a-SiO₂ with a surface OH coverage of 4.1 per nm², reaction O-[C5H15N2Si]* + MoO2Cl2 → O-MoOCl2(O[C5H15N2Si])* at a full inhibitor layer of tris(dimethylamino)(methyl)silane (bound by SiMe(NMe2)3 + H* → SiC5H15N2* + C2H7N; 1.4 per nm²), in-plane cell area 1.45 nm²; optB88-vdW//r2SCAN+rVV10 (remark: not checked against measurements; one patch of a glass that a learned potential made; other bonds change too; the slab has a lower form); ΔE_r for forming the adsorbed products from the non-interacting reactants: -1.02 eV
the reaction CH2CHCCHCHCHC* → CHCHCCHCHCHC* + H* on Rh(111); optB88-vdW//rev-vdW-DF2 (remark: the same calculation in rev-vdW-DF2 missed its lab check); forward activation barrier from the adsorbed reactant: 0.52 eV
4H-SiC (#186), titanium interstitial defect, 4H polytype, charge +1, spin 3/2, about C3v symmetry, nucleus: C with 4 Si at 1.88 to 1.89 Å, 5.0 Å from the atom with the most spin, mean of 3 alike; r2SCAN on HSE06 geometries; site spin magnetisation (Voronoi-cell integration): 0.009 electrons
gaseous HiPr-fmd, name: N,N'-diisopropylformamidine; ωB97M-V without VV10//ωB97X-D3(BJ); permanent electric dipole moment: 2.10 D; average static electronic dipole polarizability: 16.4 Å3
elementary step *SiClN(C(CH₃)(NCH(CH₃)₂))(CH(CH₃)₂) → *iPr-amd + *SiCl on CoSi₂(110) (Co/Si-terminated), iPr-amd: N,N'-diisopropylacetamidinate; r2SCAN+rVV10//rev-vdW-DF2 (remark: the same calculation in rev-vdW-DF2 missed its lab check; no saddle, as the path falls straight to the products); top of the proposed energy profile, referenced to the adsorbed reactant: 0.38 eV
gas-phase reaction Si(CH3)3(N(CH3)2) + SiH(OSiH3)3 → SiH(CH3)3 + Si(OSiH3)3(N(CH3)2), second reactant: a molecular model of a hydride; surface modeled: silica; PBE0-D3(BJ)//ωB97X-D3(BJ) (remark: not checked against measurements); enthalpy of activation at 298 K (singlet pathway, from separated reactants): 86.6 kJ mol⁻¹
gas-phase dissociative ionization e⁻ + AlMeBr2 → AlMeBr⁺ + Br + 2 e⁻; r2SCAN-D4//ωB97X-D3(BJ) (remark: not checked against measurements); thermochemical threshold E_th(0 K): 11.28 eV
freestanding (210) film of orthorhombic TiO₂ (brookite, space group Pbca) with a thickness of 6 cation layers, 9.2 x 5.4 x 5.1 Å reference cell for hkl, uncovered surfaces; one-shot HSE06 on r2SCAN+rVV10 orbitals and geometries (remark: not checked against measurements; the k-mesh can miss a band edge); ionization energy averaged over both surfaces: 8.20 eV